DFT results

At the r2SCAN+rVV10 level, Rb2BaGeTe4 (P212121) shows a magnetic moment of 0.0 μ_B/atom.

At the r2SCAN+rVV10 level, defect chalcopyrite HgIn2Te4 shows a crystallographic density Dx of 6.35 g/cm³, an E_compound − E_competing phases of -16 meV atom⁻¹ and a cohesive energy of 2.67 eV/atom. As measured, HgIn2Te4 (I-4) has a density of 6.3 g/cm³ (defect chalcopyrite, structure assignment uncertain).

According to r²SCAN, CsSr2LaNi8P8 (P4mm) has a transport spin polarization (negative if minority spins dominate) of 0.00 %, a lowest plasma frequency ωp along any direction of 0.60 eV, a maximum plasma frequency over all directions of 4.95 eV, a bulk resistivity times mean free path, ρ0λ of 13.6 10⁻¹⁶ Ω m², a (ρλ)_min (best transport axis) of 9.2 10⁻¹⁶ Ω m² and a highest ρλ among the transport axes of 431.2 10⁻¹⁶ Ω m².

At the r²SCAN level, spinel cobalt rhodium oxide shows a magnetic moment of 0.0 μ_B/atom.

At the r²SCAN level, pyrochlore tungstia (111) (remark: may be polar) shows a γ_surf of 2.0 J/m^2.

According to a learned potential, on a structure that the potential relaxed and DFT didn't, LiNiAs (F-43m) has a mean atomic volume of the structure optimised with a machine-learned potential and not with DFT of 14.03 Å3/atom, a ΔEf with both energy and relaxation from an ML potential instead of DFT of -0.389 eV/atom and a ΔE_MLIP vs. competing phases (MLIP-relaxed, not DFT-relaxed) of 192 meV atom⁻¹.

According to Boltzmann equation in PET-MAD, on a structure that the potential relaxed and DFT didn't, Be2SiO4 (I-42d) (temperature: 300) has a direction-averaged lattice thermal conductivity at room temperature from the phonon BTE with a machine-learning interatomic potential of 89.28 W m⁻¹ K⁻¹, a BTE-calculated κ_latt in the direction of easiest heat flow at room temperature (ML interatomic potential) of 89.63 W m⁻¹ K⁻¹, a MLIP-BTE phonon thermal conductivity at room temperature, minimised over all directions of 88.56 W m⁻¹ K⁻¹, a ratio of largest to smallest principal lattice thermal conductivity at room temperature from the phonon Boltzmann equation with a machine-learnt potential of 1.01, an average lattice thermal conductivity without isotope scattering at room temperature from the Boltzmann transport equation with a machine-learned interatomic potential of 90.52 W m⁻¹ K⁻¹ and a mean relative phonon linewidth at room temperature (BTE, machine-learning potential) of 0.28 %.

At the r²SCAN level, MgCrRhS4 (Imma) shows a formation energy from the elements of -1.1 eV/atom.